DFT results

## elemental silicon, S_Si, charge +1, spin 1/2, about C3v symmetry, nucleus: S with 4 Si at 2.42 to 2.46 Å, part of the defect, 2.45 Å from the atom with the most spin
HSE06 results
remark: the isotropic part lacks core polarization
smallest-magnitude principal value of the ³³S hyperfine tensor: 326 MHz
³³S HFC tensor principal component (intermediate in magnitude): 326 MHz
largest-magnitude principal value of the ³³S hyperfine tensor: 327 MHz